Q: What does HSE06 (partly with r2SCAN force constants) + T-matrix and Boltzmann transport give for Au on Mg's site in MgO (Fm-3m) (charge +1, 2 unpaired electrons, no free-carrier scattering, 1e20 defects/cm³) (remark: the same calculation in r2SCAN missed its lab check on dopants that give free carriers; the defect's scattering is probably a little low; leaves out scattering by the defect's spin or reorientation)?
A: The lattice thermal conductivity at 300 K with defect scattering from force-constant changes only is 50.0 W m-1 K-1.

Task: estimate the PBEsol (partly with r2SCAN force constants) + T-matrix and Boltzmann transport result for Y on Zn's site in wurtzite ZnO (P63mc) (charge +1, no free-carrier scattering, 1e20 defects/cm³) (remark: the same calculation in r2SCAN missed its lab check on dopants that give free carriers; the defect's scattering is probably a little low).
Answer: 300 K lattice thermal conductivity k_⊥c 31.6 W m-1 K-1 and c-axis lattice thermal conductivity κ_L at 300 K 30.6 W m-1 K-1

Q: What does HSE06 (partly with r2SCAN force constants) + T-matrix and Boltzmann transport give for interstitial Si in alpha-Al2O3 (R-3c) (charge +4, no free-carrier scattering, 1e20 defects/cm³) (remark: the same calculation in r2SCAN missed its lab check on dopants that give free carriers; the defect's scattering is probably a little low)?
A: The 300 K lattice thermal conductivity k_⊥c is 26.5 W m-1 K-1 and the c-axis lattice thermal conductivity κ_L at 300 K is 27.4 W m-1 K-1.

Task: estimate the r2SCAN + T-matrix and Boltzmann transport result for Mo substituting for Ga in AsGa (charge state +1, 2 unpaired electrons, free-carrier scattering neglected, defect concentration 1 × 10²⁰ cm⁻³) (remark: this method missed its lab check on dopants that give free carriers; the defect's scattering is probably a little low; leaves out scattering by the defect's spin or reorientation).
Answer: κ_lat at 300 K with boundary scattering (L = 20 nm) 6.10 W m-1 K-1, κ_lat at 300 K with boundary scattering (L = 100 nm) 12.8 W m-1 K-1 and κ_lat at 300 K with boundary scattering (L = 1000 nm) 23.2 W m-1 K-1

Q: What does r2SCAN + T-matrix and Boltzmann transport give for F substituting for P in zinc blende BP (+1 charge state, 1 unpaired spin, F displaced from the lattice site on relaxation, without phonon-carrier scattering) (remark: this method missed its lab check on dopants that give free carriers; leaves out scattering by the defect's spin or reorientation; rough, as it's largely extrapolated to long waves)?
A: The lattice thermal conductivity at 300 K for a defect concentration of 1 × 10²¹ cm⁻³ is 42.3 W m-1 K-1.

Task: estimate the PBEsol (partly with r2SCAN force constants) + T-matrix and Boltzmann transport result for Mn in an interstitial position in C (Fd3̄m, no. 227) (defect charge +1, concentration 1e20 cm⁻³, carrier-phonon scattering not included) (remark: the same calculation in r2SCAN missed its lab check on dopants that give free carriers; from a small supercell, whose images affect the defect strongly; rough, as a distortion around the defect is nearly unstable).
Answer: κ_lat at 300 K with boundary scattering (L = 20 nm) 54.5 W m-1 K-1, κ_lat at 300 K with boundary scattering (L = 100 nm) 116 W m-1 K-1 and κ_lat at 300 K with boundary scattering (L = 1000 nm) 168 W m-1 K-1

Task: estimate the r2SCAN + T-matrix and Boltzmann transport result for Sn substituting for Al in AlN (direction-averaged, q = -1, n_def = 1e20 cm⁻³, carrier-phonon scattering not included) (remark: this method missed its lab check on dopants that give free carriers).
Answer: LTC at 300 K with the defect modelled solely by its mass difference ΔM 142 W m-1 K-1

Task: estimate the PBEsol (partly with r2SCAN force constants) + T-matrix and Boltzmann transport result for Ge substituting for In in InN (direction-averaged, q = +1, n_def = 1e20 cm⁻³, carrier-phonon scattering not included) (remark: the same calculation in r2SCAN missed its lab check on dopants that give free carriers; the defect's scattering is probably a little low; the host's gap nearly or wholly closes in this functional).
Answer: lattice thermal conductivity at 300 K with defect scattering from force-constant changes only 76.8 W m-1 K-1

Q: What does HSE06 (partly with r2SCAN force constants) + T-matrix and Boltzmann transport give for As on N's site in β-Si3N4 (P63/m) (6h N site, neutral, As relaxed off the site, 1e20 defects/cm³) (remark: the same calculation in r2SCAN missed its lab check; may not be converged in the phonon mesh; this method makes the pure crystal's conductivity far too high)?
A: The 300 K lattice thermal conductivity k_⊥c is 58.5 W m-1 K-1 and the c-axis lattice thermal conductivity κ_L at 300 K is 103 W m-1 K-1.

Q: What does r2SCAN + T-matrix and Boltzmann transport give for In substituting for C in 4H-CSi (4H structure, defect on C_h with net charge +1 and 2 unpaired electrons, carrier scattering not included, 1e20 defects per cm³, mean over crystal directions) (remark: this method missed its lab check on dopants that give free carriers; leaves out scattering by the defect's spin or reorientation)?
A: The LTC at 300 K with the defect modelled solely by its mass difference ΔM is 160 W m-1 K-1.

Task: estimate the r2SCAN + T-matrix and Boltzmann transport result for the O vacancy in beta-Ga₂O₃ (4-fold coordinated O site, charge state 0, defect density 1e20 cm^-3, isotropic average) (remark: this method missed its lab check; a lower structure may have been missed; this charge state may not be the stable one).
Answer: κ_lat at 300 K with boundary scattering (L = 20 nm) 5.37 W m-1 K-1, κ_lat at 300 K with boundary scattering (L = 100 nm) 8.28 W m-1 K-1 and κ_lat at 300 K with boundary scattering (L = 1000 nm) 12.3 W m-1 K-1

Q: What does PBEsol (partly with r2SCAN force constants) + T-matrix and Boltzmann transport give for H in an interstitial position in GaN (+1 charge state, excluding phonon scattering by free carriers, isotropic average) (remark: the same calculation in r2SCAN missed its lab check on dopants that give free carriers; the defect's scattering is probably a little low; rough, as an atom is too loosely held to be harmonic)?
A: The κ_ph (T = 300 K, n_def = 1 × 10¹⁷ cm⁻³) is 223 W m-1 K-1, the lattice component of the thermal conductivity at 300 K with 1 × 10¹⁸ defects per cm³ is 212 W m-1 K-1, the phonon contribution to the thermal conductivity at 300 K with 1 × 10¹⁹ defects per cm³ is 171 W m-1 K-1, the lattice thermal conductivity at 300 K for a defect concentration of 1 × 10²⁰ cm⁻³ is 90.2 W m-1 K-1 and the lattice thermal conductivity at 300 K for a defect concentration of 1 × 10²¹ cm⁻³ is 34.6 W m-1 K-1.

Task: estimate the r2SCAN + T-matrix and Boltzmann transport result for Hf on Zn's site in ZnInGaO4 (R3m) (ordered model, charge +2, no free-carrier scattering, 1e20 defects/cm³, averaged over directions) (remark: this method missed its lab check on dopants that give free carriers; the defect's scattering is probably a little low; the real, disordered material conducts heat much less well).
Answer: κ_lat at 300 K with boundary scattering (L = 20 nm) 4.90 W m-1 K-1, κ_lat at 300 K with boundary scattering (L = 100 nm) 8.07 W m-1 K-1 and κ_lat at 300 K with boundary scattering (L = 1000 nm) 13.3 W m-1 K-1

Q: What does r2SCAN + T-matrix and Boltzmann transport give for I substituting for P in InP (q = +2, no scattering by free electrons or holes) (remark: this method missed its lab check on dopants that give free carriers; the defect's scattering is probably a little low)?
A: The κ_ph (T = 300 K, n_def = 1 × 10¹⁷ cm⁻³) is 63.2 W m-1 K-1, the lattice component of the thermal conductivity at 300 K with 1 × 10¹⁸ defects per cm³ is 56.7 W m-1 K-1, the phonon contribution to the thermal conductivity at 300 K with 1 × 10¹⁹ defects per cm³ is 37.6 W m-1 K-1, the lattice thermal conductivity at 300 K for a defect concentration of 1 × 10²⁰ cm⁻³ is 18.5 W m-1 K-1 and the lattice thermal conductivity at 300 K for a defect concentration of 1 × 10²¹ cm⁻³ is 8.01 W m-1 K-1.

Q: What does PBEsol (partly with r2SCAN force constants) + T-matrix and Boltzmann transport give for Cu substituting for Al in zinc blende AlP (defect charge -2, concentration 1e20 cm⁻³, carrier-phonon scattering not included) (remark: the same calculation in r2SCAN missed its lab check on dopants that give free carriers; the defect's scattering is probably a little low)?
A: The κ_lat at 300 K with boundary scattering (L = 20 nm) is 8.95 W m-1 K-1, the κ_lat at 300 K with boundary scattering (L = 100 nm) is 17.2 W m-1 K-1 and the κ_lat at 300 K with boundary scattering (L = 1000 nm) is 29.2 W m-1 K-1.

Q: What does HSE06 (partly with r2SCAN force constants) + T-matrix and Boltzmann transport give for Li in an interstitial position in Si (q = +1, no scattering by free electrons or holes) (remark: the same calculation in r2SCAN missed its lab check on dopants that give free carriers)?
A: The κ_ph (T = 300 K, n_def = 1 × 10¹⁷ cm⁻³) is 174 W m-1 K-1, the lattice component of the thermal conductivity at 300 K with 1 × 10¹⁸ defects per cm³ is 173 W m-1 K-1, the phonon contribution to the thermal conductivity at 300 K with 1 × 10¹⁹ defects per cm³ is 170 W m-1 K-1, the lattice thermal conductivity at 300 K for a defect concentration of 1 × 10²⁰ cm⁻³ is 147 W m-1 K-1 and the lattice thermal conductivity at 300 K for a defect concentration of 1 × 10²¹ cm⁻³ is 95.0 W m-1 K-1.

Q: What does PBEsol (partly with r2SCAN force constants) + T-matrix and Boltzmann transport give for substitutional N in Ge (defect charge -1, concentration 1e20 cm⁻³, carrier-phonon scattering not included) (remark: the same calculation in r2SCAN missed its lab check on dopants that give free carriers; from a small supercell, whose images affect the defect strongly; the host's gap nearly or wholly closes in this functional; the force constants are rough)?
A: The LTC at 300 K with the defect modelled solely by its mass difference ΔM is 44.2 W m-1 K-1 and the lattice thermal conductivity at 300 K with defect scattering from force-constant changes only is 38.2 W m-1 K-1.

Task: estimate the r2SCAN + T-matrix and Boltzmann transport result for Pd on Ge's site in zinc-blende GeSi (F-43m) (ordered model, neutral, 1e20 defects/cm³) (remark: this method missed its lab check; rough, as its electronic state depends on the k-points; the real, disordered material conducts heat much less well; rough, as an atom is too loosely held to be harmonic).
Answer: κ_lat at 300 K with boundary scattering (L = 20 nm) 7.06 W m-1 K-1, κ_lat at 300 K with boundary scattering (L = 100 nm) 12.8 W m-1 K-1 and κ_lat at 300 K with boundary scattering (L = 1000 nm) 17.5 W m-1 K-1

Q: What does PBEsol (partly with r2SCAN force constants) + T-matrix and Boltzmann transport give for the N vacancy in BN (F4̄3m, no. 216) (defect charge +1, concentration 1e20 cm⁻³, carrier-phonon scattering not included) (remark: the same calculation in r2SCAN missed its lab check on dopants that give free carriers; the defect's scattering is probably a little low; from a small supercell, whose images affect the defect strongly; a lower structure may have been missed; this charge state may not be the stable one)?
A: The κ_lat at 300 K with boundary scattering (L = 20 nm) is 55.4 W m-1 K-1, the κ_lat at 300 K with boundary scattering (L = 100 nm) is 130 W m-1 K-1 and the κ_lat at 300 K with boundary scattering (L = 1000 nm) is 246 W m-1 K-1.

Q: What does HSE06 (partly with r2SCAN force constants) + T-matrix and Boltzmann transport give for Y substituting for Ga in GaP (neutral defects at 1e20 cm⁻³) (remark: the same calculation in r2SCAN missed its lab check; from a small supercell, whose images affect the defect strongly)?
A: The LTC at 300 K with the defect modelled solely by its mass difference ΔM is 97.9 W m-1 K-1 and the lattice thermal conductivity at 300 K with defect scattering from force-constant changes only is 36.8 W m-1 K-1.

Q: What does r2SCAN + T-matrix and Boltzmann transport give for Si on As's site in zinc-blende AlAs (F-43m) (charge -1, no free-carrier scattering, 1e20 defects/cm³) (remark: this method missed its lab check on dopants that give free carriers; the defect's scattering is probably a little low)?
A: The lattice thermal conductivity at 300 K with defect scattering from force-constant changes only is 83.7 W m-1 K-1.

Q: What does r2SCAN + T-matrix and Boltzmann transport give for Hf on Ge's site in rutile GeO2 (P42/mnm) (neutral, 1e20 defects/cm³, averaged over directions) (remark: this method missed its lab check)?
A: The LTC at 300 K with the defect modelled solely by its mass difference ΔM is 41.7 W m-1 K-1 and the lattice thermal conductivity at 300 K with defect scattering from force-constant changes only is 45.7 W m-1 K-1.

Task: estimate the HSE06 (partly with r2SCAN force constants) + T-matrix and Boltzmann transport result for Ga substituting for Be in wurtzite BeO (direction-averaged, q = +1, n_def = 1e20 cm⁻³, carrier-phonon scattering not included) (remark: the same calculation in r2SCAN missed its lab check on dopants that give free carriers; the defect's scattering is probably a little low).
Answer: lattice thermal conductivity at 300 K with defect scattering from force-constant changes only 272 W m-1 K-1

Task: estimate the PBEsol (partly with r2SCAN force constants) + T-matrix and Boltzmann transport result for P on O's site in monoclinic HfO2 (P21/c) (threefold O site, charge +5, P relaxed off the site, like an interstitial beside a vacancy, no free-carrier scattering, 1e20 defects/cm³, averaged over directions) (remark: the same calculation in r2SCAN missed its lab check on dopants that give free carriers; the defect's scattering is probably a little low; the host's anharmonic force constants fit less well than usual).
Answer: κ_lat at 300 K with boundary scattering (L = 20 nm) 3.95 W m-1 K-1, κ_lat at 300 K with boundary scattering (L = 100 nm) 5.59 W m-1 K-1 and κ_lat at 300 K with boundary scattering (L = 1000 nm) 7.61 W m-1 K-1